With vdW-DF3-opt2, we obtain for the point defect S_i⁰ in hexagonal La5Pb3S (No. 193) (36-site supercell, all Δμ = 0 relative to the elemental phases) (remark: doubtful: it includes the strain energy of another functional's geometry) an energy of formation of -2.40 eV.

With r2SCAN, we obtain for the point defect V_Si⁰ (site 8 of 8) in rhombohedral ordered Si0.5Ge0.5 (No. 160) (supercell of 48 atoms, under silicon-rich conditions) (remark: doubtful) an energy of formation of 2.84 eV.

With r2SCAN, we obtain for the point defect V_C⁰ (site 1 of 2) in tetragonal Ge3C2 (No. 119) (supercell of 50 atoms, under germanium-rich conditions) an energy of formation of 3.17 eV.

With PBEsol, we obtain for a neutral Al vacancy (8-fold site) in Ni2AgAl3 (P4/mmm) (24-atom cell, from the pure elements) (remark: doubtful) an energy of formation of 2.65 eV.

With MACE-MPA-0 (machine-learned potential), we obtain for the point defect V_Co⁰ (site 3 of 4) in monoclinic Zr3Co8Ni (No. 8) (36-site supercell, all Δμ = 0 relative to the elemental phases) an energy of formation of 1.91 eV.

Calculations on a neutral Zn vacancy in Pt2Cu5Zn (Pbam) (32-atom cell, from the pure elements) with MACE-MPA-0 (machine-learned potential) yield an energy of formation of 1.82 eV.

Calculations on the point defect V_In⁰ in monoclinic ZnInF5 (No. 15) (28-site supercell, all Δμ = 0 relative to the elemental phases) with r2SCAN+D3(BJ) yield an energy of formation of 13.01 eV.

With optB88-vdW, we obtain for the point defect N_Zn⁰ (4-fold site) in monoclinic Zn2GeSiN4 (No. 6) (32-site supercell, all Δμ = 0 relative to the elemental phases) (remark: doubtful: it includes the strain energy of another functional's geometry) an energy of formation of 4.89 eV.

With PET-OMat-S+D3(BJ) (machine-learned potential), we obtain for the point defect V_N⁰ (next to 1 Al, 2 Sc and 3 Y) in monoclinic Y3Sc4AlN8 (No. 3) (32-site supercell, all Δμ = 0 relative to the elemental phases) an energy of formation of 3.61 eV.

Calculations on the point defect Cd_Zn⁰ (site 2 of 2) in trigonal CdZn5O6 (No. 157) (36-site supercell, all Δμ = 0 relative to the elemental phases) with PBEsol yield an energy of formation of 1.02 eV.

With r2SCAN+SOC, we obtain for the point defect Pt_Al⁰ in tetragonal PtAlO4 (No. 109) (24-site supercell, all Δμ = 0 relative to the elemental phases) (remark: doubtful: it includes the strain energy of another functional's geometry) an energy of formation of 6.29 eV.

Calculations on the point defect W_Ta⁰ in trigonal TaWSSe3 (No. 164) (36-site supercell, all Δμ = 0 relative to the elemental phases) with HSE06 (remark: doubtful: it includes the strain energy of another functional's geometry) yield an energy of formation of 0.88 eV.

Calculations on the point defect V_Co⁰ in cubic ZrNbCo4 (No. 216) (24-site supercell, all Δμ = 0 relative to the elemental phases) with TM (remark: doubtful: it includes the strain energy of another functional's geometry) yield an energy of formation of 2.62 eV.

With PBEsol, we obtain for a neutral As-on-P antisite (site 4 of 6) in Ga3AlP3As (Pmm2) (32-atom cell, from the pure elements) an energy of formation of 0.26 eV.

Calculations on the point defect V_Pt⁰ in tetragonal Pt2CuGa (No. 139) (32-site supercell, all Δμ = 0 relative to the elemental phases) with PBEsol yield an energy of formation of 1.55 eV.

Calculations on the point defect C_i⁰ in rhombohedral BaPd2Bi3 (No. 166) (24-site supercell, all Δμ = 0 relative to the elemental phases) with r2SCAN yield an energy of formation of 5.02 eV.

Calculations on the point defect S_Se⁰ (next to 3 Hg and 1 Zn) in trigonal HgZn2SSe2 (No. 156) (24-site supercell, all Δμ = 0 relative to the elemental phases) with r2SCAN yield an energy of formation of -0.19 eV.

Calculations on a neutral Sb vacancy in a sheet of GaAl3N3Sb (32-atom cell, from the pure elements) with r2SCAN+D4 (remark: doubtful: it includes the strain energy of another functional's geometry) yield an energy of formation of 0.17 eV.

Calculations on a neutral Y-on-Au antisite in Y4AuAg3 (P4/mmm) (32-atom cell, from the pure elements) with r2SCAN+SOC (remark: doubtful: it includes the strain energy of another functional's geometry) yield an energy of formation of 3.37 eV.

Calculations on the point defect V_Al⁰ in orthorhombic InAlPSb (No. 26) (32-site supercell, all Δμ = 0 relative to the elemental phases) with r2SCAN (remark: doubtful) yield an energy of formation of 3.27 eV.

With HSE06, we obtain for the point defect Al_Pd⁰ in hexagonal Ta2PdAl3 (No. 194) (36-site supercell, all Δμ = 0 relative to the elemental phases) (remark: doubtful: it includes the strain energy of another functional's geometry) an energy of formation of 1.40 eV.

Calculations on a neutral K vacancy (site 1 of 2) in K2NaSbCl6 (R3) (30-atom cell, from the pure elements) with r2SCAN+D3(BJ) yield an energy of formation of 4.54 eV.

With r2SCAN, we obtain for a neutral As vacancy (next to 2 Al, 1 Ga and 1 In) in InGa2AlAs4 (Pm) (32-atom cell, from the pure elements) an energy of formation of 3.34 eV.

Calculations on the point defect V_Si⁰ in orthorhombic ZrTi2SiO8 (No. 65) (48-site supercell, all Δμ = 0 relative to the elemental phases) with HSE06 (remark: doubtful: it includes the strain energy of another functional's geometry) yield an energy of formation of 15.44 eV.

Calculations on a neutral Al vacancy in CuCdAlS3 (Cm) (36-atom cell, from the pure elements) with r2SCAN yield an energy of formation of 4.57 eV.

Calculations on the point defect v_Ta⁰ in rhombohedral Ta3V3Rh2 (No. 155) (32-site supercell, all Δμ = 0 relative to the elemental phases) with r2SCAN yield an energy of formation of 3.75 eV.

Calculations on the point defect H_i⁰ in monoclinic CsNaHgS2 (No. 12) (30-site supercell, all Δμ = 0 relative to the elemental phases) with LDA (remark: doubtful: it includes the strain energy of another functional's geometry) yield an energy of formation of 1.04 eV.

Calculations on the point defect V_Sr⁰ in tetragonal Sr2Au4AgSn3 (No. 115) (30-site supercell, all Δμ = 0 relative to the elemental phases) with PBEsol yield an energy of formation of 3.33 eV.

With PBEsol, we obtain for the point defect V_La⁰ (site 2 of 2) in hexagonal LaZnSi (No. 194) (36-site supercell, all Δμ = 0 relative to the elemental phases) an energy of formation of 4.15 eV.

Calculations on the point defect Ti_Te⁰ (site 3 of 3) in trigonal TiPt2Se3Te3 (No. 156) (36-site supercell, all Δμ = 0 relative to the elemental phases) with rVV10 yield an energy of formation of 0.27 eV.

With rVV10, we obtain for a neutral Se vacancy (site 6 of 7) in V2Pt2SSe7 (Pm) (24-atom cell, from the pure elements) an energy of formation of 0.78 eV.

Calculations on a neutral Ni vacancy (site 4 of 9) in Fe3Co3PdNi9 (Pm) (32-atom cell, from the pure elements) with PBEsol yield an energy of formation of 1.58 eV.